First-principles data

PBEsol gives 1:2 ordered perovskite Ba3CaTa2O9 an average ε∞ of 4.624, a n_avg (long-wavelength limit, mean over directions) of 2.150 and an optical birefringence (extraordinary minus ordinary) of -0.035. PBEsol gives trigonal RbGaGeBr6 (space group #149) an average ε∞ of 3.746 and a n_avg (long-wavelength limit, mean over directions) of 1.935. r2SCAN predicts that orthorhombic Li3BrCl2 (space group #44) has an average ε∞ of 2.494 and a n_avg (long-wavelength limit, mean over directions) of 1.579. PBEsol gives Li2MgSnSe2Te2 (space group C2) (remark: doubtful) an average ε∞ of 6.668 and a n_avg (long-wavelength limit, mean over directions) of 2.582. r2SCAN gives monoclinic Y2Ag2TeSe3 (space group #8) (remark: doubtful) an average ε∞ of 8.396 and a n_avg (long-wavelength limit, mean over directions) of 2.898. LDA predicts that trigonal K2SnH6 (space group #164) (remark: doubtful) has an average ε∞ of 4.170 and a n_avg (long-wavelength limit, mean over directions) of 2.042. PBEsol gives tetragonal Cs2PbI2At2 (space group #139) (at 1.5 GPa) an average ε∞ of 5.341 and a n_avg (long-wavelength limit, mean over directions) of 2.311. PBEsol gives monoclinic NaIn2GaI4 (space group #10) (-1.5% uniaxial strain along [001]) (remark: doubtful) an average ε∞ of 7.289 and a n_avg (long-wavelength limit, mean over directions) of 2.700. PBEsol predicts that orthorhombic Ga3BP3Sb (space group #38) (remark: doubtful) has an average ε∞ of 12.02 and a n_avg (long-wavelength limit, mean over directions) of 3.466. r2SCAN gives monoclinic Al4SnO8 (space group #12) an average ε∞ of 3.059 and a n_avg (long-wavelength limit, mean over directions) of 1.749. r2SCAN+D3(BJ) predicts that trigonal BaCa2SrNb2O9 (space group #164) has an average ε∞ of 3.710, a n_avg (long-wavelength limit, mean over directions) of 1.926 and an optical birefringence (extraordinary minus ordinary) of -0.171. PBEsol gives trigonal AgC2N3 (space group P3121) an average ε∞ of 4.025, a n_avg (long-wavelength limit, mean over directions) of 2.006 and an optical birefringence (extraordinary minus ordinary) of 0.733. LDA gives wurtzite-derived Zn2PN3 an average ε∞ of 5.351 and a n_avg (long-wavelength limit, mean over directions) of 2.313. PBEsol gives cubic Cd4SnSiO8 (space group #216) (remark: doubtful) an average ε∞ of 5.090, a mean phonon thermal conductivity κph at a temperature of 300 K of 3.892 W/(m K), a lattice thermal conductivity (κxx + κyy + κzz)/3 at 300 K with one isotope per element of 3.927 W/(m K) and a n_avg (long-wavelength limit, mean over directions) of 2.256. HLE16 gives Sr2YAgTe4 (space group P2/m) an average ε∞ of 6.341 and a n_avg (long-wavelength limit, mean over directions) of 2.518. PBEsol+U predicts that tetragonal BeZn2CdTe4 (space group #111) has an average ε∞ of 8.449 and a n_avg (long-wavelength limit, mean over directions) of 2.907. r2SCAN gives monoclinic Rb2HOCl (space group #11) an average ε∞ of 2.319 and a n_avg (long-wavelength limit, mean over directions) of 1.523. PBEsol gives triclinic In2TeS5 (space group #1) an average ε∞ of 7.143 and a n_avg (long-wavelength limit, mean over directions) of 2.673. r2SCAN+D3(BJ)-ATM predicts that scheelite LuVO4 (+0.5% biaxial strain in the (110) plane) has an average ε∞ of 4.826 and a n_avg (long-wavelength limit, mean over directions) of 2.197. r2SCAN gives rhombohedral Cs2Rb2BeAsP (space group #160) (+2.25% biaxial strain in the (0001) plane) (remark: doubtful) an average ε∞ of 4.327 and a n_avg (long-wavelength limit, mean over directions) of 2.080. PBEsol predicts that monoclinic LaBiInS4Cl (space group #8) has an average ε∞ of 9.446 and a n_avg (long-wavelength limit, mean over directions) of 3.073. r2SCAN gives cubic NaAu3TiS4 (space group #215) (remark: doubtful) an average ε∞ of 7.218 and a n_avg (long-wavelength limit, mean over directions) of 2.687. r2SCAN predicts that monoclinic K3GeSe3 (space group #12) has an average ε∞ of 4.037 and a n_avg (long-wavelength limit, mean over directions) of 2.009. r2SCAN gives hexagonal RbBrF2 (space group #194) an average ε∞ of 2.110, a n_avg (long-wavelength limit, mean over directions) of 1.453 and an optical birefringence (extraordinary minus ordinary) of 0.202.